DFT results

Crystal, Symmetry, System, Functional, Average volume per atom [Å^3/atom]
Zr8V, "I4/mmm, No. 139", "(001) biaxial strain, ε = -3%", PBEsol, 20.8